{"compound": "MgPt2Ni", "space_group": "C2/m", "method": "rev-vdW-DF2", "calculated band gap [eV]": 0.0}
{"compound": "V2CGa", "space_group": "#166", "method": "SG4", "calculated band gap [eV]": 0.0}